Computed values

1. a-SiO2 (4.1 Si-CH3/nm²), etch step (*O)3Si(CH3) + HF(g) + HF(g) → (*O)2SiF(CH3) + *OH + HF(g) (HF breaking the Si-O back bond, with a second HF as the proton's relay), initial d(Si-O) = 1.61, 1.64, 1.66 Å and d(Si-C) = 1.84 Å at the reacting Si, 1.66 Å bond broken, cell area 1.45 nm²: r2SCAN+rVV10 (remark: one patch of a glass that a learned potential made; one site of one small amorphous model) Si-F distance at the transition state (a bond that the reaction forms) 1.98 Å, F-H distance at the transition state (a bond that the reaction forms) 1.10 Å, O-H distance at the transition state (a bond that the reaction forms) 1.09 Å, F-H distance at the transition state (a bond that the reaction breaks, shorter of two) 1.19 Å, F-H distance at the transition state (a bond that the reaction breaks, longer of two) 1.30 Å, silicon–oxygen separation in the transition state for the bond that breaks 1.84 Å